Task: estimate the DFT-r2SCAN result for a (101) slab of chalcopyrite copper gallium sulfide in I-42d.
Answer: surface energy γ 0.59 J/m²

Q: What does DFT-r2SCAN give for a (111) slab of NiPt in I41/amd?
A: The surface energy γ is 1.93 J/m².

Q: What does DFT-r2SCAN give for the (310) surface of antiperovskite Rb3AuO in Pm-3m?
A: The surface energy γ is 0.25 J/m².

Task: estimate the r2SCAN+rVV10 result for a (01-11) slab of LiZnIn3Bi4 in P3m1.
Answer: surface energy γ 0.37 J/m²

Task: estimate the DFT-PBEsol result for a (0001) slab of Hf4VC3S2 in P-3m1.
Answer: surface energy γ 1.45 J/m²

Task: estimate the DFT-r2SCAN result for a (10-10) slab of YHg2 in P6/mmm.
Answer: surface energy γ 1.06 J/m²

Task: estimate the DFT-r2SCAN result for a (110) slab of La8Fe4Ti4SiAs3N12 in P4mm.
Answer: surface energy γ 1.34 J/m²

Q: What does DFT-r2SCAN give for a (10-13) slab of ScZn2 in P63/mmc?
A: The surface energy γ is 1.48 J/m².

Task: estimate the DFT-r2SCAN result for a (0001) slab of LuScVFe3 in P63mc.
Answer: surface energy γ 2.01 J/m²

Task: estimate the DFT-r2SCAN result for a (011) slab of Na2Se2O7 in C2/c (remark: perhaps lowered by a distortion).
Answer: surface energy γ 0.20 J/m²

Q: What does DFT-PBEsol give for a (0001) slab of Ca9Nb7O24 in R-3?
A: The surface energy γ is 1.22 J/m².

Q: What does DFT-r2SCAN give for a (11-20) slab of KNaMoO4 in P3m1?
A: The surface energy γ is 0.27 J/m².

Task: estimate the DFT-r2SCAN result for a (211) slab of Ta6ReAu in Pm-3.
Answer: surface energy γ 2.93 J/m²

Q: What does DFT-r2SCAN give for the (110) surface of CsAgI2 in Cmc21?
A: The surface energy γ is 0.13 J/m².

Q: What does r2SCAN+rVV10 give for a (10-13) slab of Tl4In2Se5 in P31m?
A: The surface energy γ is 0.42 J/m².

Q: What does DFT-r2SCAN give for a (101) slab of magnesium orthosilicate in I-42d?
A: The surface energy γ is 1.38 J/m².

Task: estimate the r2SCAN+D4 result for a (211) slab of YSbSe in P4/nmm.
Answer: surface energy γ 0.74 J/m²

Q: What does DFT-r2SCAN give for a (010) slab of LiAlW2N4 in Pnnm (remark: may be polar)?
A: The surface energy γ is 3.63 J/m².

Task: estimate the r2SCAN+rVV10 result for a (100) slab of chalcopyrite ZnGeSb2 in I-42d.
Answer: surface energy γ 0.71 J/m²

Q: What does DFT-r2SCAN give for a (21-30) slab of HfZrO2 in P-6?
A: The surface energy γ is 2.04 J/m².

Q: What does DFT-r2SCAN give for a (211) slab of Li8O(SO4)3 in Fm-3c (remark: perhaps lowered by a distortion)?
A: The surface energy γ is 0.28 J/m².

Task: estimate the DFT-r2SCAN result for a (11-20) slab of Fe7Al in R-3m.
Answer: surface energy γ 2.40 J/m²

Q: What does DFT-r2SCAN give for a (001) slab of KCuHfS3 in Cmcm?
A: The surface energy γ is 0.53 J/m².

Q: What does r2SCAN+rVV10 give for a (001) slab of Bi2Be3Cl12 in Amm2?
A: The surface energy γ is 0.07 J/m².

Task: estimate the DFT-r2SCAN result for a (10-14) slab of NbCr4C3 in R-3m.
Answer: surface energy γ 2.23 J/m²

Q: What does DFT-r2SCAN give for a (0001) slab of Ti2VGa in P-6m2?
A: The surface energy γ is 1.76 J/m².

Task: estimate the DFT-r2SCAN result for a (21-30) slab of Co3Ni4B3 in P63mc.
Answer: surface energy γ 2.57 J/m²

Q: What does DFT-r2SCAN give for a (101) slab of Ta4CrSi3 in I4/mcm?
A: The surface energy γ is 2.81 J/m².

Q: What does DFT-r2SCAN give for a (001) slab of Mn3FeB2 in Fmm2?
A: The surface energy γ is 2.70 J/m².

Q: What does r2SCAN+rVV10 give for a (150) slab of Cr3TeSe2 in Cmcm?
A: The surface energy γ is 0.68 J/m².

Q: What does DFT-r2SCAN give for a (101) slab of BeB4O6(OH)2 in P21?
A: The surface energy γ is 0.73 J/m².

Q: What does DFT-r2SCAN give for a (311) slab of Ti12Cr12C5 in F-43m?
A: The surface energy γ is 2.20 J/m².